Calculated properties

With r²SCAN, we obtain for orthorhombic Ni2PtB [Cmcm] a bulk modulus of 245 GPa. Calculations on rhombohedral Sb2Te2S [R-3m] with Boltzmann equation in r2SCAN+rVV10 yield a share of the lattice thermal conductivity that is tunnelling between modes at 300 K by the Boltzmann equation in r2SCAN of 13.00 %, a ratio of the best direction's lattice thermal conductivity to the worst's at 300 K by the Boltzmann equation in r2SCAN of 3.82, a lattice thermal conductivity in r2SCAN with dispersion forces at 300 K in the worst direction of 0.55 W/(m K), a mean width of the phonons, as a share of their frequency, in r2SCAN with dispersion forces at 300 K of 5.1 % and a mean lattice thermal conductivity at 300 K by the Boltzmann equation in r2SCAN of 1.57 W/(m K). With isotropic Eliashberg theory in PBEsol, we obtain for orthorhombic Ba3Pt4In4 [Immm] a superconducting temperature by isotropic Eliashberg theory of 0.0 K. With r²SCAN, we obtain for BeVS3 [Cmc21] a formation energy of -0.8 eV per atom. Calculations on CaBr2·2H2O [Pbcn] with r2SCAN+rVV10 yield a net magnetic moment of 0.0 μB per atom. With HSE, we obtain for trigonal BiPdSbO6 [P312] a calculated least direct gap of 2.58 eV. Calculations on rhombohedral Ti8O13 [R-3] with r2SCAN+U+rVV10 yield a calculated band gap of 1.0 eV. With HSEsol, we obtain for SrCu2O2 [I41/amd] a formation energy of -1.5 eV per atom.